Relaxed structures from a DFT study of interstitial B at the metastable form of the coincidence interface of Si-terminated NiSi2(111) with N-terminated TiN(111)

They can include metastable forms and reference structures, such as a clean host or a free molecule. Learned potentials proposed many of the starting structures, and made any amorphous part.

A slab (N48Ni36Si72Ti36), relaxed in r2SCAN with the first 45 atoms held:
192
Lattice="9.52 3.2978 0 -7.616 6.5957 0 0 0 37.06" pbc="T T F"
Ti 0.23 1.734 12.432
Ti 2.212 3.739 12.417
Ti -0.53 4.455 12.404
Ti -3.425 4.989 12.533
Ti -6.394 5.539 12.548
Ti -2.58 2.3 12.554
Ti 7.956 2.834 12.62
Ti 5.018 3.283 12.619
Ti 4.136 5.991 12.556
Ti 1.374 6.605 12.563
Ti -1.523 7.114 12.591
Ti -4.482 7.619 12.559
N 1.815 2.122 13.595
N -0.968 2.896 13.588
N 1.079 4.915 13.586
N 6.617 3.94 13.657
N -1.768 5.422 13.721
N 0.097 7.712 13.653
N -2.883 8.163 13.653
N 0.018 0.171 13.757
N -3.869 3.402 13.806
N 3.673 4.339 13.753
N -4.79 5.954 13.805
N 2.978 7.175 13.816
Si -5.063 4.414 14.689
Si 0.92 1.249 14.901
Si -1.271 4.122 14.89
Si 2.285 4.577 14.89
Si 6.45 4.294 15.331
Si 0.495 7.688 15.328
Si -3.096 7.839 15.33
Ni -3.22 3.271 15.869
Ni -4.995 6.576 15.873
Ni 2.54 6.683 15.871
Ni 0.652 3.313 16.087
Ni 8.339 3.252 16.106
Ni 4.474 3.402 16.109
Ni -1.339 6.583 16.13
Si -1.232 2.18 16.622
Si 2.574 2.246 16.631
Si 0.606 5.511 16.635
Si 6.363 2.216 16.683
Si -3.17 5.428 16.709
Si 4.391 5.565 16.71
Si 2.633 8.836 16.715
N 0.004 0.006 6.516
N 4.776 1.658 6.526
N 1.919 2.203 6.501
N -0.951 2.756 6.5
N -3.806 3.308 6.519
N 6.666 3.853 6.528
N 3.822 4.407 6.516
N 0.964 4.965 6.5
N -1.897 5.513 6.512
N -4.749 6.053 6.518
N 2.866 7.161 6.52
N 0.008 7.715 6.527
Ti 1.592 0.561 7.322
Ti -1.262 1.107 7.331
Ti 3.501 2.76 7.33
Ti 0.643 3.309 7.297
Ti -2.212 3.861 7.318
Ti -5.069 4.408 7.335
Ti 5.408 4.957 7.342
Ti 2.549 5.505 7.322
Ti -0.31 6.059 7.326
Ti -3.167 6.612 7.337
Ti 1.593 8.252 7.343
Ti 6.355 2.209 7.362
N 0.315 1.654 8.839
N 2.24 3.851 8.838
N -0.624 4.419 8.835
N -2.549 2.211 8.867
N 7.933 2.768 8.886
N 5.084 3.298 8.886
N -3.481 4.96 8.879
N -6.343 5.509 8.883
N 4.134 6.053 8.883
N 1.289 6.622 8.866
N -1.567 7.162 8.881
N -4.426 7.689 8.865
Ti 0.004 0.01 10.014
Ti 1.914 2.192 9.978
Ti -0.959 2.765 9.973
Ti -3.813 3.312 10.035
Ti 3.82 4.407 10.013
Ti 0.976 4.97 9.973
Ti -1.896 5.513 9.998
Ti -4.751 6.046 10.035
Ti 2.873 7.166 10.043
Ti 6.653 3.863 10.067
Ti 0.024 7.722 10.062
Ti -2.845 8.239 10.06
N 1.581 0.55 11.249
N 0.642 3.307 11.178
N -2.215 3.877 11.239
N 2.562 5.499 11.249
N 6.355 2.213 11.346
N 3.509 2.708 11.268
N -5.07 4.408 11.297
N 8.212 4.426 11.269
N 5.385 4.946 11.3
N -0.269 6.092 11.259
N -3.146 6.6 11.29
N 1.592 8.277 11.301
Si -3.189 3.294 18.176
Si -5.029 6.576 18.18
Si 2.568 6.645 18.18
Si 0.661 3.309 18.301
Si 8.324 3.312 18.314
Si 4.429 3.356 18.317
Si -1.274 6.559 18.33
Ni -1.283 2.224 19.025
Ni 2.569 2.16 19.038
Ni 6.36 2.213 19.015
Ni 0.69 5.539 19.029
Ni -3.18 5.46 19.076
Ni 4.441 5.548 19.086
Ni 2.6 8.804 19.083
Si 0.644 1.114 19.797
Si -1.235 4.413 19.783
Si 2.555 4.393 19.784
Si 6.354 4.417 19.795
Si -3.149 7.675 19.804
Si 0.665 7.722 19.804
Si -5.061 4.411 19.868
Si -1.248 2.214 21.355
Si 2.573 2.178 21.366
Si 6.366 2.211 21.357
Si -3.167 5.483 21.38
Si 0.675 5.524 21.353
Si 4.467 5.525 21.391
Si 2.572 8.794 21.389
Ni 0.649 1.1 22.139
Ni -1.226 4.426 22.106
Ni 2.566 4.385 22.108
Ni 6.383 4.411 22.13
Ni -3.136 7.674 22.144
Ni 0.643 7.719 22.14
Ni -5.064 4.41 22.213
Si -3.131 3.319 22.906
Si 0.653 3.302 22.883
Si 4.479 3.291 22.875
Si 8.273 3.306 22.95
Si 2.537 6.594 22.909
Si -5.055 6.614 22.953
Si -1.235 6.602 22.955
Si 2.558 4.38 24.445
Si 0.648 1.084 24.497
Si -5.076 4.424 24.526
Si -1.241 4.421 24.456
Si 6.394 4.408 24.466
Si -3.132 7.677 24.494
Si 0.645 7.712 24.491
Ni -3.13 3.337 25.201
Ni 0.64 3.289 25.175
Ni 4.499 3.287 25.157
Ni 2.518 6.578 25.204
Ni 8.271 3.302 25.289
Ni -5.059 6.619 25.288
Ni -1.228 6.592 25.301
Si 4.464 5.497 25.884
Si -1.278 2.196 26.044
Si 2.593 2.238 26.008
Si -3.155 5.524 26.093
Si 0.659 5.462 26.09
Si -1.229 8.802 26.095
Si 2.549 8.779 26.073
Si 0.609 3.201 27.464
Si 4.561 3.307 27.527
Si -3.179 3.367 27.568
Si 2.52 6.53 27.591
Si -1.217 6.569 27.695
Si -5.123 6.694 27.731
Si 8.344 3.311 27.815
Ni 4.486 5.496 28.062
Ni 2.682 2.421 28.25
Ni -1.382 2.272 28.314
Ni 2.585 8.651 28.325
Ni 0.663 5.356 28.411
Ni -3.203 5.56 28.379
Ni -1.236 8.775 28.393
Ni 0.694 1.179 28.775
Si -1.383 4.43 29.136
Si 0.677 7.639 29.111
Si 4.471 7.581 29.146
Si -3.168 7.76 29.14
Si 6.266 4.432 29.151
Si 2.744 4.525 29.272
Si 0.634 3.248 29.937
Si 2.304 1.35 30.363
Si 4.548 5.549 30.521

A slab (BN48Ni36Si72Ti36), relaxed in r2SCAN with the first 45 atoms held:
193
Lattice="9.52 3.2978 0 -7.616 6.5957 0 0 0 37.06" pbc="T T F"
Ti 0.23 1.734 12.432
Ti 2.212 3.739 12.417
Ti -0.53 4.455 12.404
Ti -3.425 4.989 12.533
Ti -6.394 5.539 12.548
Ti -2.58 2.3 12.554
Ti 7.956 2.834 12.62
Ti 5.018 3.283 12.619
Ti 4.136 5.991 12.556
Ti 1.374 6.605 12.563
Ti -1.523 7.114 12.591
Ti -4.482 7.619 12.559
N 1.815 2.122 13.595
N -0.968 2.896 13.588
N 1.079 4.915 13.586
N 6.617 3.94 13.657
N -1.768 5.422 13.721
N 0.097 7.712 13.653
N -2.883 8.163 13.653
N 0.018 0.171 13.757
N -3.869 3.402 13.806
N 3.673 4.339 13.753
N -4.79 5.954 13.805
N 2.978 7.175 13.816
Si -5.063 4.414 14.689
Si 0.92 1.249 14.901
Si -1.271 4.122 14.89
Si 2.285 4.577 14.89
Si 6.45 4.294 15.331
Si 0.495 7.688 15.328
Si -3.096 7.839 15.33
Ni -3.22 3.271 15.869
Ni -4.995 6.576 15.873
Ni 2.54 6.683 15.871
Ni 0.652 3.313 16.087
Ni 8.339 3.252 16.106
Ni 4.474 3.402 16.109
Ni -1.339 6.583 16.13
Si -1.232 2.18 16.622
Si 2.574 2.246 16.631
Si 0.606 5.511 16.635
Si 6.363 2.216 16.683
Si -3.17 5.428 16.709
Si 4.391 5.565 16.71
Si 2.633 8.836 16.715
N 0.004 0.007 6.516
N 4.776 1.659 6.526
N 1.918 2.204 6.501
N -0.951 2.757 6.5
N -3.806 3.308 6.518
N 6.666 3.854 6.527
N 3.822 4.407 6.515
N 0.963 4.966 6.5
N -1.897 5.514 6.512
N -4.75 6.053 6.518
N 2.866 7.162 6.52
N 0.007 7.715 6.526
Ti 1.592 0.561 7.322
Ti -1.262 1.108 7.33
Ti 3.501 2.761 7.33
Ti 0.643 3.31 7.297
Ti -2.212 3.861 7.318
Ti -5.069 4.409 7.335
Ti 5.408 4.957 7.342
Ti 2.549 5.506 7.322
Ti -0.311 6.06 7.326
Ti -3.167 6.612 7.337
Ti 1.592 8.252 7.342
Ti 6.355 2.21 7.362
N 0.315 1.654 8.839
N 2.24 3.852 8.838
N -0.624 4.42 8.835
N -2.549 2.211 8.867
N 7.933 2.769 8.885
N 5.084 3.298 8.885
N -3.481 4.96 8.879
N -6.343 5.509 8.883
N 4.133 6.053 8.883
N 1.289 6.622 8.866
N -1.567 7.162 8.881
N -4.426 7.69 8.865
Ti 0.003 0.01 10.014
Ti 1.913 2.192 9.978
Ti -0.959 2.765 9.973
Ti -3.813 3.312 10.034
Ti 3.82 4.407 10.012
Ti 0.976 4.97 9.973
Ti -1.896 5.514 9.998
Ti -4.752 6.046 10.036
Ti 2.873 7.166 10.043
Ti 6.653 3.863 10.066
Ti 0.024 7.722 10.061
Ti -2.845 8.24 10.059
N 1.581 0.55 11.249
N 0.642 3.308 11.178
N -2.216 3.877 11.238
N 2.562 5.499 11.249
N 6.355 2.213 11.345
N 3.509 2.708 11.268
N -5.07 4.408 11.297
N 8.212 4.427 11.269
N 5.385 4.946 11.3
N -0.27 6.092 11.258
N -3.146 6.6 11.29
N 1.592 8.277 11.3
Si -3.195 3.295 18.177
Si -5.03 6.574 18.181
Si 2.561 6.648 18.18
Si 0.653 3.309 18.3
Si 8.322 3.317 18.314
Si 4.425 3.356 18.316
Si -1.275 6.561 18.33
Ni -1.291 2.226 19.032
Ni 2.564 2.159 19.027
Ni 6.36 2.219 19.012
Ni 0.683 5.537 19.035
Ni -3.175 5.461 19.08
Ni 4.43 5.548 19.081
Ni 2.595 8.809 19.09
Si 0.639 1.123 19.8
Si -1.238 4.411 19.801
Si 2.547 4.387 19.784
Si 6.343 4.422 19.794
Si -3.152 7.681 19.796
Si 0.659 7.722 19.799
Si -5.062 4.412 19.858
Si -1.261 2.216 21.364
Si 2.561 2.18 21.357
Si 6.356 2.22 21.353
Si -3.165 5.488 21.385
Si 0.661 5.517 21.36
Si 4.449 5.526 21.384
Si 2.563 8.804 21.395
Ni 0.641 1.116 22.145
Ni -1.234 4.418 22.14
Ni 2.551 4.374 22.107
Ni 6.356 4.419 22.126
Ni -3.144 7.689 22.124
Ni 0.63 7.718 22.133
Ni -5.064 4.415 22.195
Si -3.147 3.317 22.921
Si 0.647 3.305 22.939
Si 4.463 3.293 22.895
Si 8.253 3.317 22.921
Si -5.057 6.622 22.933
Si -1.256 6.607 22.948
Si 2.534 6.59 22.869
Si 0.643 1.115 24.506
Si -5.075 4.424 24.505
Si -1.254 4.412 24.503
Si 2.543 4.374 24.459
Si 6.371 4.417 24.473
Si -3.148 7.702 24.477
Si 0.616 7.71 24.48
Ni 2.509 6.576 25.133
Ni -3.158 3.328 25.224
Ni 4.479 3.296 25.185
Ni 8.255 3.314 25.237
Ni -5.048 6.634 25.245
Ni 0.643 3.302 25.268
Ni -1.271 6.605 25.279
Si 4.425 5.509 25.939
Si 2.55 8.778 25.938
Si -1.285 2.202 26.059
Si 2.575 2.225 26.055
Si 6.372 2.218 26.083
Si -3.187 5.516 26.115
Si 0.636 5.506 26.068
Si 2.474 6.569 27.52
Si -3.242 3.329 27.617
Si 4.498 3.317 27.561
Si 0.541 3.271 27.669
Si 8.326 3.324 27.721
Si -1.289 6.609 27.681
Si -5.111 6.684 27.701
Ni 4.351 5.508 28.141
Ni 2.594 8.694 28.13
Ni -1.435 2.225 28.305
Ni 2.656 2.296 28.325
Ni 6.382 2.226 28.367
Ni -3.226 5.497 28.413
Ni 0.61 5.527 28.352
Ni 0.635 1.085 29.068
Si -3.129 7.715 29.082
Si -1.301 4.413 29.173
Si 6.201 4.446 29.17
Si 0.696 7.726 29.189
Si 4.405 7.652 29.307
Si 2.507 4.534 29.375
B 1.45 2.776 29.764
Si 2.462 8.988 30.403
Si -0.429 2.571 30.547
Si 4.425 5.514 30.547

A slab (N48Ni36Si72Ti36), relaxed in r2SCAN with the first 45 atoms held:
192
Lattice="9.52 3.2978 0 -7.616 6.5957 0 0 0 37.06" pbc="T T F"
Ti 0.23 1.734 12.432
Ti 2.212 3.739 12.417
Ti -0.53 4.455 12.404
Ti -3.425 4.989 12.533
Ti -6.394 5.539 12.548
Ti -2.58 2.3 12.554
Ti 7.956 2.834 12.62
Ti 5.018 3.283 12.619
Ti 4.136 5.991 12.556
Ti 1.374 6.605 12.563
Ti -1.523 7.114 12.591
Ti -4.482 7.619 12.559
N 1.815 2.122 13.595
N -0.968 2.896 13.588
N 1.079 4.915 13.586
N 6.617 3.94 13.657
N -1.768 5.422 13.721
N 0.097 7.712 13.653
N -2.883 8.163 13.653
N 0.018 0.171 13.757
N -3.869 3.402 13.806
N 3.673 4.339 13.753
N -4.79 5.954 13.805
N 2.978 7.175 13.816
Si -5.063 4.414 14.689
Si 0.92 1.249 14.901
Si -1.271 4.122 14.89
Si 2.285 4.577 14.89
Si 6.45 4.294 15.331
Si 0.495 7.688 15.328
Si -3.096 7.839 15.33
Ni -3.22 3.271 15.869
Ni -4.995 6.576 15.873
Ni 2.54 6.683 15.871
Ni 0.652 3.313 16.087
Ni 8.339 3.252 16.106
Ni 4.474 3.402 16.109
Ni -1.339 6.583 16.13
Si -1.232 2.18 16.622
Si 2.574 2.246 16.631
Si 0.606 5.511 16.635
Si 6.363 2.216 16.683
Si -3.17 5.428 16.709
Si 4.391 5.565 16.71
Si 2.633 8.836 16.715
N 0.004 0.007 6.516
N 4.776 1.659 6.526
N 1.918 2.204 6.501
N -0.951 2.757 6.5
N -3.806 3.308 6.518
N 6.666 3.854 6.527
N 3.822 4.407 6.515
N 0.963 4.966 6.5
N -1.897 5.514 6.512
N -4.75 6.053 6.518
N 2.866 7.162 6.52
N 0.007 7.715 6.526
Ti 1.592 0.561 7.322
Ti -1.262 1.108 7.33
Ti 3.501 2.761 7.33
Ti 0.643 3.31 7.297
Ti -2.212 3.861 7.318
Ti -5.069 4.409 7.335
Ti 5.407 4.957 7.342
Ti 2.549 5.506 7.322
Ti -0.311 6.059 7.326
Ti -3.167 6.612 7.337
Ti 1.592 8.252 7.342
Ti 6.355 2.21 7.362
N 0.315 1.655 8.839
N 2.24 3.852 8.838
N -0.625 4.42 8.835
N -2.549 2.211 8.867
N 7.932 2.769 8.886
N 5.084 3.298 8.885
N -3.481 4.96 8.879
N -6.343 5.509 8.883
N 4.133 6.053 8.883
N 1.288 6.622 8.866
N -1.567 7.162 8.881
N -4.426 7.69 8.865
Ti 0.003 0.01 10.014
Ti 1.913 2.192 9.978
Ti -0.96 2.765 9.973
Ti -3.813 3.313 10.035
Ti 3.819 4.407 10.012
Ti 0.976 4.97 9.973
Ti -1.896 5.514 9.998
Ti -4.752 6.046 10.036
Ti 2.873 7.166 10.043
Ti 6.653 3.863 10.066
Ti 0.024 7.722 10.061
Ti -2.845 8.24 10.06
N 1.58 0.55 11.249
N 0.642 3.308 11.178
N -2.216 3.877 11.238
N 2.562 5.499 11.249
N 6.355 2.213 11.345
N 3.509 2.708 11.267
N -5.07 4.408 11.297
N 8.212 4.427 11.269
N 5.385 4.946 11.3
N -0.27 6.092 11.258
N -3.146 6.6 11.29
N 1.592 8.277 11.3
Si -3.196 3.296 18.179
Si -5.032 6.575 18.18
Si 2.562 6.65 18.18
Si 0.653 3.31 18.3
Si 8.32 3.32 18.313
Si 4.423 3.358 18.316
Si -1.276 6.563 18.331
Ni -1.292 2.228 19.035
Ni 2.564 2.158 19.028
Ni 6.359 2.221 19.012
Ni 0.686 5.541 19.031
Ni -3.178 5.464 19.081
Ni 4.429 5.549 19.085
Ni 2.591 8.813 19.087
Si 0.639 1.124 19.802
Si -1.237 4.416 19.796
Si 2.546 4.386 19.785
Si 6.342 4.423 19.798
Si -3.151 7.684 19.8
Si 0.658 7.724 19.799
Si -5.067 4.415 19.857
Si -1.265 2.219 21.367
Si 2.564 2.178 21.358
Si 6.355 2.222 21.354
Si -3.17 5.49 21.384
Si 0.664 5.522 21.355
Si 4.444 5.526 21.389
Si 2.558 8.809 21.392
Ni 0.64 1.12 22.15
Ni -1.23 4.427 22.127
Ni 2.546 4.369 22.108
Ni 6.351 4.419 22.135
Ni -3.139 7.689 22.131
Ni 0.628 7.722 22.134
Ni -5.078 4.42 22.19
Si -3.147 3.329 22.897
Si 0.641 3.309 22.941
Si 4.459 3.292 22.906
Si 8.253 3.32 22.92
Si -5.056 6.627 22.937
Si 2.527 6.585 22.87
Si -1.251 6.607 22.956
Si 0.65 1.117 24.512
Si -5.079 4.43 24.496
Si -1.244 4.424 24.487
Si 2.537 4.363 24.461
Si 6.373 4.424 24.48
Si -3.14 7.707 24.487
Si 0.621 7.713 24.481
Ni 2.501 6.556 25.135
Ni 4.471 3.302 25.206
Ni 8.259 3.318 25.235
Ni -3.148 3.351 25.179
Ni -5.04 6.641 25.25
Ni 0.636 3.301 25.278
Ni -1.256 6.606 25.291
Si 4.452 5.53 25.905
Si 2.558 8.774 25.911
Si -1.291 2.216 26.049
Si 2.57 2.226 26.08
Si 6.381 2.226 26.08
Si -3.173 5.532 26.116
Si 0.629 5.492 26.093
Si 2.482 6.543 27.514
Si -3.182 3.384 27.565
Si 4.513 3.367 27.586
Si 0.629 3.237 27.687
Si 8.367 3.33 27.719
Si -1.257 6.636 27.699
Si -5.083 6.729 27.744
Ni 4.439 5.607 28.094
Ni 2.636 8.653 28.088
Ni -1.414 2.254 28.3
Ni 2.662 2.362 28.335
Ni 6.412 2.255 28.358
Ni -3.188 5.54 28.426
Ni 0.629 5.487 28.388
Ni 0.64 1.04 28.923
Si -1.309 4.441 29.145
Si -3.133 7.783 29.093
Si 2.649 4.533 29.179
Si 6.229 4.481 29.154
Si 0.739 7.737 29.178
Si -5.053 4.384 29.343
Si -0.109 2.624 30.248
Si 2.519 9.014 30.35
Si 4.448 5.509 30.507
